[DFT-HSE06] RhLi3O4 in No. 65, biaxially strained by +2% in the (010) plane, cell otherwise fixed: calculated band gap = 2.21 eV
[DFT-r2SCAN] Sc2Ag2SeSTe2 in No. 1, lattice fixed to that of Ag2In2SeSTe2: lowest optical phonon at the zone centre (negative if imaginary) = 27.86 cm⁻¹
[PET-OMat-S (machine-learned potential)] Pb3SnMo2 in No. 42: formation energy = 0.32 eV/atom
[HISS] SnSi4C5 in No. 160: calculated smallest direct gap = 3.528 eV